Computed values

| Formula | Case | Theory | Remark | Result |
|---|---|---|---|---|
| gaseous BH2I | name: iodoborane | ωB97M-V//ωB97X-D3(BJ) | - | B 2p character of the added electron's orbital in the geometry-optimised anion 76 %; I 5p character of the added electron's orbital in the geometry-optimised anion 12 %; B 2s character of the added electron's orbital in the geometry-optimised anion 6 %; excess-electron orbital weight outside the occupied free-atom shells (relaxed anion) 6 %; root-mean-square radius of the excess electron's orbital at the optimized anion geometry 1.9 Å |
| gaseous BMeF | name: fluoro(methyl)boron | ωB97M-V//ωB97X-D3(BJ) | - | B 2p character of the added electron's orbital in the geometry-optimised anion 38 %; B 2s character of the added electron's orbital in the geometry-optimised anion 30 %; H 1s character of the added electron's orbital in the geometry-optimised anion 6 %; F 2p character of the added electron's orbital in the geometry-optimised anion 5 %; excess-electron orbital weight outside the occupied free-atom shells (relaxed anion) 16 %; root-mean-square radius of the excess electron's orbital at the optimized anion geometry 2.0 Å |
| gaseous BCl2(OEt) | name: dichloro(ethoxy)borane | ωB97M-V//ωB97X-D3(BJ) | the ion is at best metastable | B 2p character of the added electron's orbital in the geometry-optimised anion 45 %; Cl 3p character of the added electron's orbital in the geometry-optimised anion 19 %; B 2s character of the added electron's orbital in the geometry-optimised anion 19 %; excess-electron orbital weight outside the occupied free-atom shells (relaxed anion) 10 %; root-mean-square radius of the excess electron's orbital at the optimized anion geometry 1.8 Å |
| gaseous BF2Cl | name: chlorodifluoroborane | ωB97M-V//ωB97X-D3(BJ) | the ion is at best metastable | B 2p character of the added electron's orbital in the geometry-optimised anion 34 %; B 2s character of the added electron's orbital in the geometry-optimised anion 28 %; F 2p character of the added electron's orbital in the geometry-optimised anion 11 %; Cl 3p character of the added electron's orbital in the geometry-optimised anion 10 %; excess-electron orbital weight outside the occupied free-atom shells (relaxed anion) 17 %; root-mean-square radius of the excess electron's orbital at the optimized anion geometry 1.9 Å |
| gaseous BH2(NCO) | name: (isocyanato)borane | ωB97M-V//ωB97X-D3(BJ) | - | B 2p character of the added electron's orbital in the geometry-optimised anion 84 %; C 2p character of the added electron's orbital in the geometry-optimised anion 8 %; O 2p character of the added electron's orbital in the geometry-optimised anion 6 %; root-mean-square radius of the excess electron's orbital at the optimized anion geometry 2.3 Å |
| gaseous BCl | name: boron monochloride | ωB97M-V//ωB97X-D3(BJ) | more diffuse functions might bind the anion more; the ion is at best metastable | B 2p character of the added electron's orbital in the geometry-optimised anion 88 %; Cl 3p character of the added electron's orbital in the geometry-optimised anion 8 %; root-mean-square radius of the excess electron's orbital at the optimized anion geometry 2.1 Å |
| gaseous BH(NH2) | name: amidohydridoboron | ωB97M-V//ωB97X-D3(BJ) | more diffuse functions might bind the anion more; the ion is at best metastable | B 2p character of the added electron's orbital in the geometry-optimised anion 57 %; B 2s character of the added electron's orbital in the geometry-optimised anion 24 %; H 1s character of the added electron's orbital in the geometry-optimised anion 7 %; excess-electron orbital weight outside the occupied free-atom shells (relaxed anion) 11 %; root-mean-square radius of the excess electron's orbital at the optimized anion geometry 2.0 Å |